Crystal	Space group	System	experimental value	Method	Remark	Mean electron mass [electron masses]
BeCd7S6Se2	P3m1	-	-	DFT (PBEsol)	-	0.12
SrBa2Br6	P-62m	-	-	vdW-DF3-opt2	-	0.51
Si6H18F2N2Pd	C2/m	-	-	r2SCAN+rVV10	-	1.32
Sr2TeSe2	I4/mmm	pressure: 3 GPa	-	DFT (r2SCAN)	-	0.31
C2H5O3Re	P21/c	pressure: 4.5 GPa	-	rVV10	-	2.83
InNbF8	Amm2	-	-	r2SCAN+D3(BJ)	-	0.88
Cs2SiH6	Fm-3m	+1% uniaxial strain along [001]	-	GAM	-	0.45
silica (SiO2)	P6322	-3% uniaxial deformation along [1-100]	SiO2 (amorphous): electron mass 0.5 m_e (film, tunnelling effective mass, thermally grown thin oxide, Fowler-Nordheim tunnelling)	DFT (PBEsol)	doubtful: the cell's symmetry or starting geometry may have kept it from a lower structure	0.56
PbFCl-type lanthanum fluorosulfide	-	+1% equibiaxial strain in (001), other strain components zero	-	mBJ	-	0.98
NiWO4	P2/c	+2% biaxial strain in the (010) plane, other dimensions held	-	DFT (PBEsol)	-	0.84
C4H12Cl2PtS2	P21/c	pressure: 1.5 GPa	-	HSE06+D3	doubtful	1.48
C6H2B2Cl2Se4	P-1	-	-	r2SCAN+D3(BJ)-ATM	-	1.18